We ran r2SCAN meta-GGA on La$_2$Ni$_3$P$_4$ (#115) and found that its V$_{zz}$(La) is -1.87 ×10²¹ V/m², its La quadrupolar asymmetry parameter η$_Q$ is 0.28, its La quadrupolar coupling constant C$_Q$ (absolute value) is 9.30 MHz and its highest ν$_{NQR}$(La) is 1.98 MHz.
When BaGaH$_4$I (#12) is calculated with r2SCAN meta-GGA, the V$_{zz}$(Ba) is 1.31 ×10²¹ V/m², the Ba quadrupolar asymmetry parameter η$_Q$ is 0.34, the Ba quadrupolar coupling constant C$_Q$ (absolute value) is 7.45 MHz, the highest ν$_{NQR}$(Ba) is 3.80 MHz, the V$_{zz}$(Ga) is 5.32 ×10²¹ V/m² and the Ga quadrupolar asymmetry parameter η$_Q$ is 0.50.
When InRh$_3$Se$_2$Sn (#166) is calculated with r2SCAN meta-GGA, the V$_{zz}$(Rh) is 2.16 ×10²¹ V/m², the Rh quadrupolar asymmetry parameter η$_Q$ is 0.86, the V$_{zz}$(In) is 18.3 ×10²¹ V/m², the In quadrupolar asymmetry parameter η$_Q$ is 0.00, the In quadrupolar coupling constant C$_Q$ (absolute value) is 341 MHz and the highest ν$_{NQR}$(In) is 56.9 MHz.
When Al$_3$C$_3$Cr$_2$Mo$_4$ (#15) is calculated with r2SCAN meta-GGA, the V$_{zz}$(Cr) is 1.25 ×10²¹ V/m², the Cr quadrupolar asymmetry parameter η$_Q$ is 0.68, the Cr quadrupolar coupling constant C$_Q$ (absolute value) is 4.53 MHz and the highest ν$_{NQR}$(Cr) is 2.43 MHz.
We ran r2SCAN meta-GGA on AgCl$_2$F$_2$Rb$_2$ (#139) and found that its V$_{zz}$(Rb) is 2.44 ×10²¹ V/m², its Rb quadrupolar asymmetry parameter η$_Q$ is 0.00, its Rb quadrupolar coupling constant C$_Q$ (absolute value) is 7.87 MHz, its highest ν$_{NQR}$(Rb) is 3.94 MHz, its V$_{zz}$(Ag) is 4.30 ×10²¹ V/m² and its Ag quadrupolar asymmetry parameter η$_Q$ is 0.00.
When TiV$_5$ (#65) is calculated with r2SCAN meta-GGA, the V$_{zz}$(Ti) is -1.12 ×10²¹ V/m², the Ti quadrupolar asymmetry parameter η$_Q$ is 0.18, the Ti quadrupolar coupling constant C$_Q$ (absolute value) is 6.72 MHz and the highest ν$_{NQR}$(Ti) is 1.44 MHz.
We ran r2SCAN meta-GGA on Pd6BAs2 (P21/c) and found that its V$_{zz}$(B) is -0.25 ×10²¹ V/m², its B quadrupolar asymmetry parameter η$_Q$ is 0.46, its B quadrupolar coupling constant C$_Q$ (absolute value) is 0.246 MHz, its highest ν$_{NQR}$(B) is 0.127 MHz, its V$_{zz}$(As) is -3.08 ×10²¹ V/m² and its As quadrupolar asymmetry parameter η$_Q$ is 0.70.
We ran r2SCAN meta-GGA on Ba$_2$Nb$_4$O$_{18}$Ti$_3$ (#14) and found that its V$_{zz}$(Ba) is 2.95 ×10²¹ V/m², its Ba quadrupolar asymmetry parameter η$_Q$ is 0.76, its Ba quadrupolar coupling constant C$_Q$ (absolute value) is 16.8 MHz and its highest ν$_{NQR}$(Ba) is 9.18 MHz.
When Sc3PdGa2AlGe2 (Amm2) is calculated with r2SCAN meta-GGA, the V$_{zz}$(Ge) is -8.51 ×10²¹ V/m², the Ge quadrupolar asymmetry parameter η$_Q$ is 0.35, the Ge quadrupolar coupling constant C$_Q$ (absolute value) is 40.3 MHz and the highest ν$_{NQR}$(Ge) is 6.65 MHz.
We ran r2SCAN meta-GGA on Na3SrB5O10 (P-1) and found that its V$_{zz}$(Sr) is 4.02 ×10²¹ V/m², its Sr quadrupolar asymmetry parameter η$_Q$ is 0.82, its Sr quadrupolar coupling constant C$_Q$ (absolute value) is 29.6 MHz and its highest ν$_{NQR}$(Sr) is 4.65 MHz.
When ordered ScHf$_{1.5}$Ti$_{0.5}$N$_3$ (#12) is calculated with r2SCAN meta-GGA, the V$_{zz}$(Sc) is 0.15 ×10²¹ V/m², the Sc quadrupolar asymmetry parameter η$_Q$ is 0.64, the Sc quadrupolar coupling constant C$_Q$ (absolute value) is 0.818 MHz, the highest ν$_{NQR}$(Sc) is 0.168 MHz, the V$_{zz}$(Ti) is -0.49 ×10²¹ V/m² and the Ti quadrupolar asymmetry parameter η$_Q$ is 0.01.
When Cl$_8$CrInSn$_2$ (#2) is calculated with r2SCAN+U+rVV10, the V$_{zz}$(In) is -5.64 ×10²¹ V/m², the In quadrupolar asymmetry parameter η$_Q$ is 0.11, the In quadrupolar coupling constant C$_Q$ (absolute value) is 105 MHz, the highest ν$_{NQR}$(In) is 17.5 MHz, the V$_{zz}$(Cr) is 2.61 ×10²¹ V/m² and the Cr quadrupolar asymmetry parameter η$_Q$ is 0.16.
We ran r2SCAN+rVV10 on BaPdTe$_3$Th (#63) and found that its V$_{zz}$(Ba) is 2.53 ×10²¹ V/m², its Ba quadrupolar asymmetry parameter η$_Q$ is 0.55, its Ba quadrupolar coupling constant C$_Q$ (absolute value) is 14.4 MHz, its highest ν$_{NQR}$(Ba) is 7.57 MHz, its V$_{zz}$(Th) is -8.42 ×10²¹ V/m² and its Th quadrupolar asymmetry parameter η$_Q$ is 0.99.
We ran r2SCAN+U+rVV10 on KCaMoCl6 (P-31c) and found that its V$_{zz}$(K) is -0.41 ×10²¹ V/m², its K quadrupolar asymmetry parameter η$_Q$ is 0.00, its K quadrupolar coupling constant C$_Q$ (absolute value) is 0.600 MHz, its highest ν$_{NQR}$(K) is 0.300 MHz, its V$_{zz}$(Ca) is 0.99 ×10²¹ V/m² and its Ca quadrupolar asymmetry parameter η$_Q$ is 0.00.
When ordered Ba$_{0.25}$Sr$_{0.75}$Mg$_2$ (#160) is calculated with r2SCAN meta-GGA, the V$_{zz}$(Ba) is -0.78 ×10²¹ V/m², the Ba quadrupolar asymmetry parameter η$_Q$ is 0.00, the Ba quadrupolar coupling constant C$_Q$ (absolute value) is 4.43 MHz and the highest ν$_{NQR}$(Ba) is 2.21 MHz.
When GaNi$_3$Y$_2$ (#194) is calculated with r2SCAN meta-GGA, the V$_{zz}$(Ga) is -1.34 ×10²¹ V/m², the Ga quadrupolar asymmetry parameter η$_Q$ is 0.00, the Ga quadrupolar coupling constant C$_Q$ (absolute value) is 5.53 MHz and the highest ν$_{NQR}$(Ga) is 2.77 MHz.
When Ca6Si2NH (P21/c) is calculated with r2SCAN meta-GGA, the V$_{zz}$(H) is -0.012 ×10²¹ V/m², the H quadrupolar asymmetry parameter η$_Q$ is 0.67, the H quadrupolar coupling constant C$_Q$ (absolute value) is 0.0008 MHz and the highest ν$_{NQR}$(H) is 0.0008 MHz.
When Br$_2$Hg (#164) is calculated with r2SCAN+rVV10, the V$_{zz}$(Br) is -4.70 ×10²¹ V/m², the Br quadrupolar asymmetry parameter η$_Q$ is 0.00, the Br quadrupolar coupling constant C$_Q$ (absolute value) is 35.1 MHz and the highest ν$_{NQR}$(Br) is 17.5 MHz.
When GeIrTi (#62) is calculated with r2SCAN meta-GGA, the V$_{zz}$(Ti) is -2.06 ×10²¹ V/m², the Ti quadrupolar asymmetry parameter η$_Q$ is 0.51, the Ti quadrupolar coupling constant C$_Q$ (absolute value) is 12.3 MHz, the highest ν$_{NQR}$(Ti) is 2.56 MHz, the V$_{zz}$(Ge) is 3.20 ×10²¹ V/m² and the Ge quadrupolar asymmetry parameter η$_Q$ is 0.21.
When Ag4MgF6 (P4/mnc) is calculated with r2SCAN meta-GGA, the V$_{zz}$(Ag) is -4.89 ×10²¹ V/m², the Ag quadrupolar asymmetry parameter η$_Q$ is 0.56, the V$_{zz}$(Mg) is -0.79 ×10²¹ V/m², the Mg quadrupolar asymmetry parameter η$_Q$ is 0.00, the Mg quadrupolar coupling constant C$_Q$ (absolute value) is 3.79 MHz and the highest ν$_{NQR}$(Mg) is 1.14 MHz.
When AgAmRaS$_3$ (#12) is calculated with r2SCAN+rVV10, the V$_{zz}$(Ag) is -4.80 ×10²¹ V/m², the Ag quadrupolar asymmetry parameter η$_Q$ is 0.34, the V$_{zz}$(Ra) is 7.30 ×10²¹ V/m² and the Ra quadrupolar asymmetry parameter η$_Q$ is 0.80.
When Cu$_6$InY$_{12}$ (#204) is calculated with r2SCAN meta-GGA, the V$_{zz}$(In) is 0.00 ×10²¹ V/m².
When CaS$_4$Sc$_2$Y (#10) is calculated with r2SCAN meta-GGA, the V$_{zz}$(Ca) is -0.27 ×10²¹ V/m², the Ca quadrupolar asymmetry parameter η$_Q$ is 0.60, the Ca quadrupolar coupling constant C$_Q$ (absolute value) is 0.264 MHz, the highest ν$_{NQR}$(Ca) is 0.054 MHz, the V$_{zz}$(Y) is -0.48 ×10²¹ V/m² and the Y quadrupolar asymmetry parameter η$_Q$ is 0.07.
We ran r2SCAN meta-GGA on Ta4AlC2P (P-6m2) and found that its V$_{zz}$(Al) is -4.22 ×10²¹ V/m², its Al quadrupolar asymmetry parameter η$_Q$ is 0.00, its Al quadrupolar coupling constant C$_Q$ (absolute value) is 15.0 MHz, its highest ν$_{NQR}$(Al) is 4.49 MHz, its V$_{zz}$(C) is 0.20 ×10²¹ V/m² and its C quadrupolar asymmetry parameter η$_Q$ is 0.00.
When La6CuZn5 (Immm) is calculated with r2SCAN meta-GGA, the V$_{zz}$(Cu) is 0.85 ×10²¹ V/m², the Cu quadrupolar asymmetry parameter η$_Q$ is 0.22, the Cu quadrupolar coupling constant C$_Q$ (absolute value) is 4.52 MHz and the highest ν$_{NQR}$(Cu) is 2.28 MHz.
We ran r2SCAN+U on AgCuAlF6 (C2/c) and found that its V$_{zz}$(Al) is -0.55 ×10²¹ V/m², its Al quadrupolar asymmetry parameter η$_Q$ is 0.56, its Al quadrupolar coupling constant C$_Q$ (absolute value) is 1.96 MHz and its highest ν$_{NQR}$(Al) is 0.559 MHz.
We ran r2SCAN meta-GGA on AuNb$_6$Ti (#38) and found that its V$_{zz}$(Ti) is -0.75 ×10²¹ V/m², its Ti quadrupolar asymmetry parameter η$_Q$ is 0.66, its Ti quadrupolar coupling constant C$_Q$ (absolute value) is 4.49 MHz and its highest ν$_{NQR}$(Ti) is 0.917 MHz.
We ran r2SCAN meta-GGA on tetragonal PrRu2Ge2 (I4/mmm, tetragonal) and found that its V$_{zz}$(Ru) is 4.18 ×10²¹ V/m², its Ru quadrupolar asymmetry parameter η$_Q$ is 0.00, its Ru quadrupolar coupling constant C$_Q$ (absolute value) is 46.5 MHz, its highest ν$_{NQR}$(Ru) is 14.0 MHz, its V$_{zz}$(Ge) is 8.30 ×10²¹ V/m² and its Ge quadrupolar asymmetry parameter η$_Q$ is 0.00.
We ran r2SCAN meta-GGA on Cu$_2$PtSi (#71) and found that its V$_{zz}$(Cu) is -1.44 ×10²¹ V/m², its Cu quadrupolar asymmetry parameter η$_Q$ is 0.37, its Cu quadrupolar coupling constant C$_Q$ (absolute value) is 7.68 MHz, its highest ν$_{NQR}$(Cu) is 3.93 MHz, its V$_{zz}$(Si) is 2.52 ×10²¹ V/m² and its Si quadrupolar asymmetry parameter η$_Q$ is 0.38.
We ran r2SCAN+rVV10 on Ag$_5$LaTe$_4$ (#71) and found that its V$_{zz}$(La) is 2.41 ×10²¹ V/m², its La quadrupolar asymmetry parameter η$_Q$ is 0.69, its La quadrupolar coupling constant C$_Q$ (absolute value) is 12.0 MHz and its highest ν$_{NQR}$(La) is 2.45 MHz.
We ran r2SCAN+rVV10 on BaBi$_2$Na$_2$Rb$_2$ (#166) and found that its V$_{zz}$(Rb) is -1.34 ×10²¹ V/m², its Rb quadrupolar asymmetry parameter η$_Q$ is 0.00, its Rb quadrupolar coupling constant C$_Q$ (absolute value) is 4.34 MHz, its highest ν$_{NQR}$(Rb) is 2.17 MHz, its V$_{zz}$(Na) is 0.92 ×10²¹ V/m² and its Na quadrupolar asymmetry parameter η$_Q$ is 0.00.
When CoRuSc (#74) is calculated with r2SCAN meta-GGA, the V$_{zz}$(Sc) is 0.96 ×10²¹ V/m², the Sc quadrupolar asymmetry parameter η$_Q$ is 0.98, the Sc quadrupolar coupling constant C$_Q$ (absolute value) is 5.08 MHz, the highest ν$_{NQR}$(Sc) is 0.976 MHz, the V$_{zz}$(Co) is 1.68 ×10²¹ V/m² and the Co quadrupolar asymmetry parameter η$_Q$ is 0.90.